Simulation summary

WSeTe, 2D sheet | WC | conduction band minimum below the vacuum level: 3.8 eV
orthorhombic Ga₂PAs (100) (#31), 5.9 Å thick | revPBE+D3(BJ) | conduction band minimum below the vacuum level: 4.3 eV
2H-CuAlO2 (P63/mmc), (11-20) surface, 7.2 Å film | GGA-PBE | conduction band minimum below the vacuum level: 3.2 eV
Li2TaNbO6 (R-3), (11-20) surface, 7.8 Å film | WC | conduction band minimum below the vacuum level: 4.3 eV